| Crystal | Space group | Case | Functional | Remark | Result |
|---|---|---|---|---|---|
| the reaction Al(N(CH3)2)3* → Al(N(CH3)2)2* + N(CH3)2* on Al-terminated RuAl(100) precovered with 3.1 N(CH3)2 per nm² | - | 1.61 nm² cell | harmonic transition-state theory on optB88-vdW//rev-vdW-DF2 | the same calculation in rev-vdW-DF2 missed its lab check on clean surfaces' barriers; the layer rearranges into a higher form than its reference, and a lower one may exist; the search may have missed a lower arrangement of the layer; may be too fast, as any rise to the separated fragments isn't counted | lg(k_fwd/s⁻¹) at 200 °C 4.3; lg(k_fwd/s⁻¹) at 300 °C 5.9; lg(k_fwd/s⁻¹) at 400 °C 6.9 |
| o-HfO2 | Pca21, orthorhombic | In incorporated on the Hf sublattice (InHf), charge 0, spin 1/2, about C1 symmetry, nucleus: Hf with 7 O at 2.09 to 2.24 Å, 3.54 Å from the atom with the most spin | DD-PBE0 on HSE06 geometries | a lower, rearranged state exists; the electron may be partly the host's own | Voronoi atomic spin population ρ -0.004 electrons |
| In2O3 in the amorphous state | - | one He atom, at one cell's bottleneck, in a ring of 4 In and 4 O atoms, centred 1.41 Å from the nearest atom of the undisturbed glass, closest contact He to In 2.17 Å | r2SCAN+rVV10 | a learned potential made the glass; bonds of the glass change | hopping distance for the barrier crossing 2.6 angstrom; largest net atomic displacement in the glass network on barrier crossing 0.9 angstrom; single-hop migration barrier from the shallower site (coarser settings) 0.18 eV; single-hop migration barrier from the deeper site (coarser settings) 0.81 eV |
| tetragonal (P4mm) PbZr0.5Ti0.5O3(001) sandwiched between short-circuited Rh(001) electrodes | - | 17 cation planes thick, ending in PbO, ordered alloy, fcc Rh strained to fit the film, single domain | r2SCAN+rVV10 | not checked against measurements; the electrode is strained by up to 6.0%; an interface reacted | internal electric field along the film normal (positive along the polarization) 0.2 MV/cm |
| Ru(CH2CHCHCH2)(PhEt) adsorbed on Ru(0001) precovered with 7.5 NH per nm² | - | 1.59 nm² cell, PhEt: ethylbenzene | rev-vdW-DF2 | this method missed its lab check on clean surfaces; an adsorbate's ring lies on the surface, and has nearly left its metal; a bond is so stretched that an adsorbate may be little more than its pieces; the layer has a lower arrangement that the search missed | E_ads − E_ads(clean surface), positive if weaker 1.93 eV |
| orthorhombic TiSi2 | Cmcm, orthorhombic | Li incorporated on the Ti sublattice (LiTi) | optB86b-vdW on r2SCAN geometries | not checked against measurements | dissolution energy of Li with elemental bulk Li and Ti as reference states 2.12 eV |
| NiAl | Pm-3m | randomly placed V atoms on Al sites, 2.8 per 100 lattice sites, or 6% of the Al sites, begun with parallel moments | PBEsol | - | approximate percentage of the projected density of states at EF on Ni atoms 80 %; approximate percentage of the projected density of states at EF on Al atoms 6 %; approximate percentage of the projected density of states at EF on V atoms 14 % |
| cubic diamond (C) | - | Be–Be complex (BeC–BeC), charge +1, spin 1/2, about Cs symmetry, nucleus: Be with 3 C at 1.80 to 1.86 Å and 1 Be at 1.84 Å, part of the defect, 1.8 Å from the atom with the most spin | DD-PBE0 on HSE06 geometries | - | isotropic hyperfine coupling constant for ⁹Be 6.54 MHz; ⁹Be anisotropic hyperfine parameter b (A∥ = a + 2b) -1.90 MHz; CQ(⁹Be) 0.31 MHz; Voronoi atomic spin population ρ 0.073 electrons |